| Formula | Theory | Remark | Result |
|---|---|---|---|
| isolated Na adatom on Cu(110) | transition-state theory on r²SCAN+rVV10 | this method missed its lab check on barriers; only a scale, as the barrier is under 3 kT | rate per path of hopping in the easiest direction (25 °C) 2.5e+11 s⁻¹; rate per path of hopping in the easiest direction (100 °C) 3.6e+11 s⁻¹; rate per path of hopping in the easiest direction (250 °C) 5.5e+11 s⁻¹; rate per path of hopping in the easiest direction (400 °C) 6.9e+11 s⁻¹ |
| a single Ag adatom on Pt(111) under 3% of biaxial tension | transition-state theory on r²SCAN+rVV10 with PBEsol's prefactor | not checked against measurements; the slab's magnetism may be an artefact; only a scale, as the barrier is under 3 kT | rate per path of hopping in the easiest direction (400 °C) 1.4e+11 s⁻¹ |
| individual nickel atom adsorbed on the (111) surface of aluminum under an equibiaxial compressive strain of 1.5% | transition-state theory on r²SCAN+rVV10 | not checked against measurements; only a scale, as the barrier is under 3 kT | rate per path of hopping in the easiest direction (25 °C) 4.3e+11 s⁻¹; rate per path of hopping in the easiest direction (100 °C) 6.3e+11 s⁻¹; rate per path of hopping in the easiest direction (250 °C) 9.7e+11 s⁻¹; rate per path of hopping in the easiest direction (400 °C) 1.2e+12 s⁻¹ |